{"formula": "Si2CN4", "sg": "Aea2", "case": "Ge on C's site", "xc": "DFT-r2SCAN", "minimum Ge–N interatomic distance in charge state +1 [Å]": 1.70, "distance of the Ge atom from the lattice site, charge +1 [Å]": 1.00, "minimum Ge–N interatomic distance in charge state 0 [Å]": 1.67, "distance of the Ge atom from the lattice site, charge 0 [Å]": 0.28, "minimum Ge–N interatomic distance in charge state -1 [Å]": 1.74, "distance of the Ge atom from the lattice site, charge -1 [Å]": 0.67}
{"formula": "alpha-Si₃N₄", "case": "Ge(Si) defect, on the 6c site with 4 N neighbours at a mean 1.74 Å", "xc": "DD-RSH-CAM", "remark": "this charge state isn't settled", "minimum Ge–N interatomic distance in charge state +1 [Å]": 1.79, "distance of the Ge atom from the lattice site, charge +1 [Å]": 0.12, "minimum Ge–N interatomic distance in charge state 0 [Å]": 1.81, "distance of the Ge atom from the lattice site, charge 0 [Å]": 0.03, "minimum Ge–N interatomic distance in charge state -2 [Å]": 1.97, "distance of the Ge atom from the lattice site, charge -2 [Å]": 1.58}